a mean-field microkinetic model on RPBE//rev-vdW-DF2 (worse than guessing on published processes) run on thermal ALD of RuSi on Ru/Si-terminated CsCl-type RuSi(110) from Ru(C6H6)(chd), then SiH4, doses: 10 Pa for 2 s then 100 Pa for 10 s, with 5 s purges, chd: 1,3-cyclohexadiene (remark: this model missed its lab check; growth from the precursor alone may be false; the model has no sink for the precursor's carbon, so any that stays limits growth; no growth of RuSi; that may be false, as this functional puts deposition too far uphill) finished: net growth per cycle (GPC) of Ru at 400 °C = 0.00 atoms/nm², net growth per cycle (GPC) of Si at 400 °C = 0.00 atoms/nm²
r2SCAN+rVV10 run on α-cristobalite SiO₂(101) with a surface NH₂ density of 4.9 nm⁻², aniline adsorbed, 1.63 nm² supercell (remark: not checked against measurements; the slab has a lower form; the surface is metastable, as it has a lower form) finished: ΔE_ads for the molecularly adsorbed state (negative = stable) = -0.74 eV
optB88-vdW//rev-vdW-DF2 run on Al₃Hf₂ (space group Fdd2) (remark: not checked against measurements) finished: formation free energy at 200 °C including harmonic vibrational contributions = -0.399 eV atom⁻¹, formation free energy at 300 °C including harmonic vibrational contributions = -0.394 eV atom⁻¹, formation free energy at 400 °C including harmonic vibrational contributions = -0.389 eV atom⁻¹
HSE06-D3(BJ)//r2SCAN+rVV10 run on otherwise clean Si(001)-2×1, with its top three layers of Ge, reaction Cl* + H* → HCl(g) (recombinative desorption) at the two atoms of one dimer (Ge-Cl and Ge-H), 2.36 nm² cell (remark: r2SCAN+rVV10 missed its lab check on barriers) finished: activation barrier = 1.91 eV, reverse activation energy from the adsorbed products = 0.06 eV
HSE06+D3(BJ)//r2SCAN+rVV10 run on Pt_2/1T-HfS₂ (monolayer), putative ground state, reactive adsorption included (remark: the same calculation in r2SCAN+rVV10 missed its lab check; it reacts with the surface, and a lower structure may well be missing) finished: binding energy per atom relative to isolated adatoms (positive = bound) = 0.05 eV, mean adsorption energy per atom relative to free atoms (positive = exothermic) = 4.53 eV
HSE run on 4H-SiC (space group P6₃mc), P_Si–Oᵢ pair, 4H polytype, Si(h) site, q = 0, S = 1/2, symmetry ~Cs (remark: this charge is never the stable one) finished: combined contribution of all carbon atoms to the net spin magnetisation = 0.34 electrons, combined contribution of all oxygen atoms to the net spin magnetisation = 0.02 electrons, combined contribution of all phosphorus atoms to the net spin magnetisation = 0.30 electrons, combined contribution of all silicon atoms to the net spin magnetisation = 0.34 electrons
ωB97M-V//ωB97X-D3(BJ) run on electron-induced dipolar dissociation of gaseous AlCl(OH₂) into Cl⁻ and Al(OH₂)⁺ (remark: not checked against measurements) finished: thermochemical threshold at 0 K = 6.54 eV
ωB97M-V//PBE0-D3(BJ) run on gas-phase reaction [Al(NCO)3]2 → 2 Al(NCO)3 (remark: not checked against measurements) finished: reaction enthalpy for dissociation at 298 K = 191.1 kJ/mol, reaction Gibbs free energy at 298 K and 1 bar = 132 kJ/mol, reaction Gibbs free energy at 500 K and 1 bar = 90 kJ/mol, reaction Gibbs free energy at 700 K and 1 bar = 50 kJ/mol
r2SCAN+rVV10 run on wz-Zn₀.₆₇Mg₀.₃₃O with 6.25% of the O sites vacant and no compensating defects, cell and ions relaxed to zero stress, one Zn₃₂Mg₁₆O₄₅ SQS cell, single ferroelectric domain (remark: not checked against measurements) finished: elastic constant C11 = 197 GPa, elastic constant C12 = 109 GPa, elastic constant C13 = 96 GPa, elastic constant C33 = 178 GPa, elastic constant C44 = 45 GPa
rev-vdW-DF2 on r2SCAN+rVV10 geometries run on methylated silica glass (SiCOH) with equal numbers of methyl groups and Si atoms (simulation cell Si₂₂C₂₂O₃₃H₆₆), one He atom, lowest-energy interstitial site of one cell, centre 2.4 Å from the nearest pristine host atom, shortest contact with the host He···H 2.50 Å (remark: not checked against measurements; the glass is a bond-switching model) finished: incorporation energy relative to the isolated gas species (negative if bound) = -0.04 eV
PBE0-D3(BJ)//ωB97X-D3(BJ) run on electron-induced dipolar dissociation of gaseous Si₂H₃ into H⁻ and SiH₂Si⁺, parent molecule: disilenyl radical (remark: not checked against measurements) finished: thermochemical threshold at 0 K = 9.99 eV
binary-encounter-Bethe (BEB) theory on Hartree-Fock orbitals with an ωB97M-V threshold run on gaseous ZrO, name: zirconium monoxide (remark: not checked against measurements; its ionization threshold is unsure; Hartree-Fock's electronic state may differ from DFT's; a ground state's spin is unsure; spin-contaminated) finished: k_ion (Maxwellian electrons, k_BT = 2 eV) = 1.7e-15 m³/s, k_ion (Maxwellian electrons, k_BT = 3 eV) = 6.9e-15 m³/s, k_ion (Maxwellian electrons, k_BT = 5 eV) = 2.5e-14 m³/s, k_ion (Maxwellian electrons, k_BT = 10 eV) = 8e-14 m³/s
r2SCAN with semicore states run on gallium zinc oxide (amorphous, 5 Ga per 1 Zn), O atom (bonded to 3 Ga at 1.86 to 2.07 Å), defect-free, melt-quenched sample 1 (remark: such values missed their lab check; a learned potential made the glass) finished: ¹⁷O QCC (C_Q) = -4.69 MHz
rev-vdW-DF2 run on *Ir(C₂H₅)F₅ → *Ir(C₂H₄)F₅ + *H on the Al/Ir-terminated IrAl(110) facet (remark: this method missed its lab check; the path may rise further; only an estimate, as no saddle converged; further bonds break past the saddle) finished: intrinsic activation energy of the surface step, from the adsorbed reactant = 0.07 eV
PBE0-D3(BJ)//ωB97X-D3(BJ) run on electron-induced ion-pair dissociation of gaseous W(CO)₃(PH₃) into PH₃⁺ and W(CO)₃⁻ (remark: not checked against measurements) finished: thermochemical threshold at 0 K = 9.53 eV
optB88-vdW//rev-vdW-DF2 run on dmpd adsorbed on Ru(10-11), dmpd: 2,4-dimethylpentadienyl (remark: the same calculation in rev-vdW-DF2 missed its lab check) finished: energy of formation from CH₄(g) and H₂(g) = 3.89 eV
r2SCAN+rVV10 run on yttrium-doped wurtzite GaN (8.33% of cation sites), (0001)-oriented film at +1% biaxial strain, single Ga₄₄Y₄N₄₈ special quasirandom structure, lowest unconstrained polarization-switching path found for 48 formula units (remark: not checked against measurements) finished: polarization switching barrier = 96.0 meV per formula unit
r2SCAN ΔSCF on r2SCAN+rVV10 geometries run on clean (100)-oriented TiN surface, S atom (in F2S, which has no bond to the surface; bonded to 2 F) of reacted SF6 (split into F2S (with no bond to the surface) and 4 × F (on Ti)), at a coverage of 0.86/nm² (remark: not checked against measurements; other products may be lower; a charge-transfer final state, so the main line may lie higher) finished: XPS chemical shift of S 2p3/2 vs. S bonded to 6 F in SF₆(g) (adsorbate-free surface work function added) = -12.56 eV, final-state (FS) term of the S 2p3/2 CLS (ref. S bound to 6 F in SF₆ gas, adsorbate-free surface WF added) = -2.72 eV
rev-vdW-DF2 run on hexafluorobutadiene adsorbed on bare W(110), coverage 0.88 per nm², reacted: split into 3 × F (on W) and C4F3 (on W), 3 C-F bonds opened (remark: the same calculation in r2SCAN+rVV10 missed its lab check; other products may be lower) finished: reactive adsorption energy from the gas (negative if exothermic) = -8.52 eV
r2SCAN+SOC + Boltzmann transport with a constant mean free path run on Chevrel-phase Mo₆TlSe₈, at the r2SCAN equilibrium geometry (remark: not checked against measurements) finished: three-axis average of the transverse orbital MR at a field-mean free path product of 100 T nm = 1.3 %, three-axis average of the transverse orbital MR at a field-mean free path product of 1000 T nm = 43 %, relative resistivity change from orbital motion in a longitudinal magnetic field, averaged over three axes at Bℓ = 100 T nm = 0.63 %, relative resistivity change from orbital motion in a longitudinal magnetic field, averaged over three axes at Bℓ = 1000 T nm = 18 %
HSE06+rVV10 on r2SCAN+rVV10 geometries run on single Zn atom on free-standing graphene with a six-atom vacancy (one ring removed) whose 6 edge atoms are substituted by O (remark: the same calculation in r2SCAN+rVV10 missed its lab check) finished: binding energy at the most stable site, relative to the free atom (positive = bound) = 0.17 eV, saddle-point energy for passing through, measured from the free-atom limit = 0.32 eV, energy of the lowest-energy site referenced to the adatom on the pristine sheet = -0.02 eV, E_TS for penetration vs. adatom on the pristine sheet = 0.47 eV
ωB97M-V//ωB97X-D3(BJ) run on gaseous NHCl⁺, triplet, cation of: chlorohydridonitrogen (remark: the singlet is spin-contaminated, so the true gap may differ much; a ground state's spin is unsure) finished: electronic energy difference (singlet minus triplet) = 0.01 eV
B2GP-PLYP-D3(BJ)//ωB97X-D3(BJ) run on gas-phase ion-pair formation e⁻ + CoCl2(py) → CoCl(py)⁺ + Cl⁻ + e⁻, py: pyridine (remark: not checked against measurements) finished: thermochemical threshold at 0 K = 7.04 eV
HSE06-D3(BJ)//r2SCAN+rVV10 run on H-covered Si(001)-2×1, strained by +3.0% in its plane, reaction H* + H* → H2(g) (recombinative desorption) at neighbouring atoms of two dimers in one row (Si-H and Si-H), 2.51 nm² cell (remark: r2SCAN+rVV10 missed its lab check on barriers) finished: activation barrier = 2.34 eV, reverse activation energy from the adsorbed products = 0.13 eV, energetic span δE, max(E_j − E_i) with state j after state i, desorption included = 2.34 eV
r²SCAN run on amorphous indium gallium zinc oxide with an atomic ratio of In:Ga:Zn = 2:1:2, Zn atom (bonded to 4 O; 3.78 Å from the defect) at an O vacancy holding one H (charge +1; as H on metal; the missing O was bonded to 3 In and 1 Ga; nearest metals Ga at 1.8 Å, In at 2.4 Å, In at 2.5 Å, In at 2.5 Å and Ga at 3.6 Å) (remark: not checked against measurements; a learned potential made the glass; without the cell's charged background, about 0.2 eV higher per unit of positive charge; with the core hole its sign may differ) finished: initial-state Zn 1s binding energy relative to the average for zinc in the defect-free film = 0.60 eV, initial-state chemical shift of the Zn 1s XPS binding energy from the same atom's defect-free value = 0.35 eV
r2SCAN+rVV10//rev-vdW-DF2 run on solid Al(py)Br3, molecular solid crystallizing in P21/c, primitive cell containing 4 formula units (remark: the same calculation in rev-vdW-DF2 missed its lab check on differences between like compounds) finished: energy of sublimation in the static-lattice approximation = 117.2 kJ/mol, Δ_subH at 298 K (approximated by static Δ_subE − 2RT) = 112.2 kJ/mol
RPBE//rev-vdW-DF2 run on SiH₄* on Mo(111) (remark: the same calculation in rev-vdW-DF2 missed its lab check; some starts fell apart, so it may be short-lived) finished: surface binding energy of the adsorbate, E_b (negative if bound) = -0.84 eV
HSE06-D3(BJ) run on β-Si₃N₄(0001) with 6.0 NH₂/nm² and 6.0 NH/nm², band of the Si-N stretch of NH2 bonded to Si (mixed with the motion of the slab's own bonds; one mode per cell) at the reacting site before the step N-H* + SiMe3Cl → N-SiMe2Cl* + CH4, cell area 1.5 nm² finished: mean internuclear distance r of the bonds taking part in the stretch = 1.724 angstrom
r²SCAN run on Si-terminated C54 TiSi2(010) with one adsorbed H atom per cell, cut with its top layer 0.72 Å above the next (Ti) layer, 163 Å² surface cell, with a the shortest axis and c the longest (remark: the bare face reconstructs in this cell) finished: average Si–H bond length between deposited atoms and the substrate = 1.62 angstrom, average Ti–H bond length between deposited atoms and the substrate = 1.91 angstrom
PBE0-D3(BJ)//ωB97X-D3(BJ) run on the gas-phase dissociation EtCOMe → CH3C(O)CH2 + CH3, parent molecule: 2-butanone (remark: not checked against measurements) finished: 0 K bond dissociation energy = 3.47 eV
DD-r2SCAN run on monoclinic HfO₂, Hfᵢ, lowest-energy configuration for each charge state (remark: the supercell may bias an open shell's anisotropy; not checked against measurements) finished: gradient of formation energy against tensile biaxial strain, (001) plane, charge +3, p-type limit (E_F at VBM) = -222 meV/%, strain derivative of the defect formation energy under uniaxial tension along [100], charge state +3, Fermi level at the VBM = -26 meV/%
r2SCAN+rVV10 run on boron-doped wurtzite Al₀.₆₇Sc₀.₃₃N (8.33% of cation sites), σ = 0, single SQS configuration, Al₂₈Sc₁₆B₄N₄₈ finished: average Born effective charge of N perpendicular to the c axis = -2.78 e, mean Z*_zz of N (z ∥ c) = -2.94 e